Calculations on ScSi4Zr (space group F-43m, cubic) with DFT-LDA yield a lowest optical phonon at the zone centre (negative if imaginary) of 126.0 cm⁻¹.
Calculations on Co2CuNiPt2 (space group I4/mmm, tetragonal) with r²SCAN yield a density of states within about 0.4 eV of the Fermi level of 0.761 states/eV per atom, a spin polarisation near the Fermi level of -60.15 %, a highest zone-centre vibration of the computed cell of 263.1 cm⁻¹, a largest spin moment on one atom of 2.136 μB and an energy of mixing from Co2Pt3Cu and Co2Ni3Cu in the P4/mmm structure of -0.585 meV/atom.
Calculations on Ba2O3Sr (space group Immm, orthorhombic) (+1.5% strain applied along the [010] axis) with TASK yield a theoretical band gap of 3.75 eV.
Calculations on AgHg2BS4 (space group Pmn21) with HSE yield a volume of 20.9 Å³/atom.